DFT (r2SCAN) gives the Ni_Pt^{0} defect in PtNi3 in Cmmm (32-atom supercell) a mean outward shift of the defect site's first shell of neighbours of -0.043 Å and a largest shift of a host atom of 0.080 Å.

DFT (r2SCAN) predicts that the In_Al^{0} defect (next to 11 Al and 1 In) in InAl8 in I4/mmm (27-atom supercell) has a mean outward shift of the defect site's first shell of neighbours of 0.058 Å and a largest shift of a host atom of 0.083 Å.

DFT (r2SCAN) predicts that the V_Si^{0} defect in Hf4NiSi in I422 (24-atom supercell) has a mean outward shift of the defect site's first shell of neighbours of -0.019 Å and a largest shift of a host atom of 0.156 Å.

DFT (r2SCAN) gives the V_Sb^{0} defect in InNiSb in F-43m (24-atom supercell) a mean outward shift of the defect site's first shell of neighbours of 0.132 Å and a largest shift of a host atom of 0.236 Å.

DFT (r2SCAN) predicts that a neutral N vacancy (site 1 of 5) in Hf6Zr2C3N5 in Cm (48-atom cell) has a mean outward shift of the defect site's first shell of neighbours of 0.060 Å and a largest shift of a host atom of 0.065 Å.

DFT (r2SCAN) predicts that the V_Ca^{0} defect in SrCaZn2As3 in P-1 (28-atom supercell) has a mean outward shift of the defect site's first shell of neighbours of 0.013 Å and a largest shift of a host atom of 0.190 Å.

DFT (PBEsol) gives the V_Eu^{0} defect in EuMn2As2 in P-3m1 (30-atom supercell) a mean outward shift of the defect site's first shell of neighbours of -0.017 Å and a largest shift of a host atom of 0.029 Å.

r2SCAN+rVV10 predicts that the V_Mo^{0} defect (site 1 of 2) in TaWMo2S8 in Pm (24-atom supercell) has a mean outward shift of the defect site's first shell of neighbours of 0.032 Å and a largest shift of a host atom of 0.425 Å.

DFT (r2SCAN) gives the P_As^{0} defect (site 2 of 3) in Ga6PAs5 in P-4m2 (24-atom supercell) a mean outward shift of the defect site's first shell of neighbours of -0.061 Å and a largest shift of a host atom of 0.062 Å.

DFT (r2SCAN) gives the Pt_Cu^{0} defect (site 1 of 3) in Sc6PtCu5 in Cmmm (36-atom supercell) a mean outward shift of the defect site's first shell of neighbours of 0.012 Å and a largest shift of a host atom of 0.040 Å.

r2SCAN+D3(BJ) gives a neutral S vacancy (site 1 of 3) in Mo2S3Te in P2/m (24-atom cell) a mean outward shift of the defect site's first shell of neighbours of -0.024 Å and a largest shift of a host atom of 0.050 Å.

DFT (r2SCAN) gives the V_Cu^{0} defect (8-fold site) in MnCu3Al4 in P4/mmm (32-atom supercell) a mean outward shift of the defect site's first shell of neighbours of -0.092 Å and a largest shift of a host atom of 0.124 Å.

DFT (r2SCAN) predicts that the V_Al^{0} defect in TiMo5Al2 in R-3m (32-atom supercell) (remark: doubtful: a label or description may not fit the structure that was computed) has a mean outward shift of the defect site's first shell of neighbours of -0.164 Å.

DFT (r2SCAN) predicts that the V_Mg^{0} defect in MgP2 in Pna21 (48-atom supercell) has a mean outward shift of the defect site's first shell of neighbours of -0.017 Å and a largest shift of a host atom of 0.193 Å.

DFT (r2SCAN) gives the Se_S^{0} defect (site 2 of 3) in Pb7S3Se4 in Cm (42-atom supercell) a mean outward shift of the defect site's first shell of neighbours of 0.059 Å and a largest shift of a host atom of 0.059 Å.

DFT (r2SCAN) gives the Fe_Ta^{0} defect in Ba3FeTa2O9 in P-3m1 (30-atom supercell) a mean outward shift of the defect site's first shell of neighbours of 0.072 Å and a largest shift of a host atom of 0.132 Å.

DFT (r2SCAN) predicts that the V_La^{0} defect (site 2 of 2) in La3Ag3Zn8 in C2/m (28-atom supercell) has a mean outward shift of the defect site's first shell of neighbours of -0.087 Å and a largest shift of a host atom of 0.277 Å.

DFT (r2SCAN) gives a neutral Ta-on-Ca antisite in CaTa2O6 in C2/m (36-atom cell) a mean outward shift of the defect site's first shell of neighbours of -0.330 Å and a largest shift of a host atom of 0.424 Å.

DFT (r2SCAN) gives the V_Si^{0} defect (site 11 of 11) in ordered Ge0.5Si5.5C in Cm (28-atom supercell) a mean outward shift of the defect site's first shell of neighbours of 0.096 Å and a largest shift of a host atom of 0.588 Å.

DFT (r2SCAN) gives the V_Sc^{0} defect in RbScCr2O8 in C2/m (48-atom supercell) (remark: doubtful: the cell, or its vacuum, may be too small for this result) a mean outward shift of the defect site's first shell of neighbours of 0.297 Å and a largest shift of a host atom of 1.235 Å.

DFT (r2SCAN) gives the V_Ge^{0} defect (site 2 of 7) in SnGe13 in Imm2 (28-atom supercell) a mean outward shift of the defect site's first shell of neighbours of -0.435 Å and a largest shift of a host atom of 1.379 Å.

DFT (r2SCAN) predicts that the V_Pd^{0} defect in WPd2 in Immm (27-atom supercell) has a mean outward shift of the defect site's first shell of neighbours of -0.034 Å and a largest shift of a host atom of 0.090 Å.

DFT (r2SCAN) gives the V_S^{0} defect in ordered CdS0.25Se0.75 in C2/m (32-atom supercell) a mean outward shift of the defect site's first shell of neighbours of 0.231 Å and a largest shift of a host atom of 0.255 Å.

DFT (r2SCAN) gives a neutral B vacancy in ScRh3B in Pm-3m (35-atom cell) a mean outward shift of the defect site's first shell of neighbours of -0.104 Å and a largest shift of a host atom of 0.153 Å.

DFT (r2SCAN) predicts that the V_S^{0} defect in ordered MgS0.5Te0.5 in R3m (64-atom supercell) has a mean outward shift of the defect site's first shell of neighbours of -0.066 Å and a largest shift of a host atom of 0.469 Å.

DFT (r2SCAN) gives the Pb_Sn^{0} defect (site 1 of 2) in PbSn3Se4 in Cmmm (32-atom supercell) a mean outward shift of the defect site's first shell of neighbours of 0.042 Å and a largest shift of a host atom of 0.046 Å.

DFT (r2SCAN) predicts that the Ni_Pt^{0} defect (next to 7 Ni and 5 Pt) in Pt7Ni5 in P2/m (24-atom supercell) has a mean outward shift of the defect site's first shell of neighbours of -0.037 Å and a largest shift of a host atom of 0.140 Å.

DFT (PBEsol) gives the V_F^{0} defect (site 1 of 4) in Cs2PaF7 in C2/c (40-atom supercell) a mean outward shift of the defect site's first shell of neighbours of 0.253 Å and a largest shift of a host atom of 0.663 Å.

DFT (r2SCAN) gives the V_Mg^{0} defect (14-fold site) in ordered Ba0.75Sr0.25Mg in P4/mmm (32-atom supercell) a mean outward shift of the defect site's first shell of neighbours of 0.021 Å and a largest shift of a host atom of 0.210 Å.

DFT (r2SCAN) predicts that the V_Ra^{0} defect in Ra2CaSeO6 in Fm-3m (40-atom supercell) has a mean outward shift of the defect site's first shell of neighbours of 0.067 Å and a largest shift of a host atom of 0.153 Å.

DFT (PBEsol) predicts that a neutral Tm vacancy in TmAl2 in Fd-3m (24-atom cell) has a mean outward shift of the defect site's first shell of neighbours of -0.011 Å and a largest shift of a host atom of 0.174 Å.

DFT (r2SCAN) predicts that a neutral Bi vacancy in CdBiS2Cl in C2/m (30-atom cell) has a mean outward shift of the defect site's first shell of neighbours of -0.012 Å and a largest shift of a host atom of 0.281 Å.